Compound; Space group; Method; Remark; Result; experiment
La3PSe2; Immm; the RPA on formation and cohesion (on r²SCAN's orbitals); -; formation energy by the RPA -2.02 eV per atom; -
In3AlP4; P-43m; r²SCAN+rVV10; -; bulk modulus 76 GPa; -
CaV3O6; P2_1/c; r²SCAN+U; -; volume 11 Å³/atom; -
Ba8Y4CuW3O24; I4/mmm; r²SCAN+U+rVV10; -; "largest atomic moment 0.71 μB; magnetisation 0.00 T; lead of parallel spins over the best other order -8 meV per magnetic atom"; -
LaAsP4; P2_1/m; r²SCAN+D4; -; "shear modulus 30 GPa; Young's modulus 77 GPa"; -
ZrNbSe4; P2/m; the RPA on a reaction (on r²SCAN's orbitals, with some energies from r²SCAN+rVV10); from its rivals; mean voltage with Li down to 0.05 V by the RPA 1.27 V; -
MgGa2SnN4; Pc; r2SCAN meta-GGA; -; "density 5.60 g/cm³; energy above competing phases 14 meV/atom; cohesive energy 4.29 eV/atom"; -
Mn2GaGe; P4/mmm; r2SCAN meta-GGA; -; volume 15 Å³/atom; -
Pb8Ti8O23(010) slab; Pm; r²SCAN+U; -; surface energy 0.8 J/m2; -
HfCuGeAs; P4/nmm; the RPA on the volume (on r²SCAN's orbitals); -; volume by the RPA 16.28 Å³ per atom; -
CsCl-type ThSb; -; r2SCAN meta-GGA; the magnetic order is undecided; magnetic moment 0.4 μB/atom; -
barite-type CaSO4(110) slab; Pnma; r2SCAN meta-GGA; -; surface energy 0.6 J/m2; -
Sr2Mn2O5; Pbam; r2SCAN meta-GGA; -; calculated band gap 1.6 eV; -
Ti4Ni4Ge7; I4/mmm; GGA-PBEsol; -; volume 14 Å³/atom; -
Ti5Mn4Cu; P4/mmm; PBEsol+DMFT at 600 K with a fixed double counting, paramagnetic; -; "paramagnet's gap by DMFT 0.0 eV; mass enhancement by DMFT 1.46; electronic heat capacity coefficient γ by DMFT, per formula unit 37.5 mJ/(mol K²); largest instantaneous local moment along one axis by DMFT 2.15 μB; paramagnet's largest lasting local moment along one axis by DMFT 0.82 μB"; -
half-Heusler TiPtSn; -; r²SCAN+rVV10; -; "shear modulus 64.2 GPa; Young's modulus 169 GPa"; -
HgCr2S4; Fd-3m; r2SCAN meta-GGA; -; volume 19 Å³/atom; -
TiGeSb(001) slab; P4/nmm; r2SCAN meta-GGA; -; work function 4.7 eV; -
Sc3CuGa2; P-3m1; r2SCAN meta-GGA; -; "density 5.15 g/cm³; energy above competing phases 32 meV/atom; cohesive energy 4.15 eV/atom; states at Fermi level 0.56 per eV per atom"; -
Mn5Co6Ge; Immm; r2SCAN meta-GGA; -; bulk modulus 207 GPa; -
LiBiCl4; Cmmm; HSE06 hybrid DFT; -; calculated least direct gap 3.79 eV; -
CuFeO3(01-15) slab; R-3; r2SCAN meta-GGA; -; surface energy 1.1 J/m2; -
Zn2GeSiP4; I-4; HSE06 hybrid DFT; -; calculated band gap 1.9 eV; -
RhPdSn; Pnma; r2SCAN meta-GGA; -; bulk modulus 169 GPa; -
TmCoGa3(101) slab; Pnma; r2SCAN meta-GGA; -; surface energy 1.4 J/m2; -
Y2MoO6; I-42m; HSE06 hybrid DFT; -; calculated band gap 5.0 eV; -
Li4TiO4; Cmcm; r2SCAN meta-GGA; -; magnetic moment 0.0 μB/atom; -
Be2Si2As3P(20-1) slab; C2; r2SCAN meta-GGA; -; surface energy 1.1 J/m2; -
K4MnF6(12-32) slab; R-3c; r²SCAN+U; -; surface energy 0.4 J/m2; -
Mn2ZnGa; P4/mmm; revTPSS; -; magnetic moment 1.3 μB/atom; -
Sr3Al2O6; R-3; diffusion Monte Carlo on cohesion (with LDA's fixed nodes, against r²SCAN); -; correction by diffusion Monte Carlo to the cohesive energy -0.04 eV per atom; -
SbAsS3; Pnma; r²SCAN+rVV10; -; "density 4.11 g/cm³; energy above competing phases 36 meV/atom; cohesive energy 3.23 eV/atom"; SbAsS3 (getchellite, P21/c): density = 3.98 g/cm³ (synthetic, X-ray density)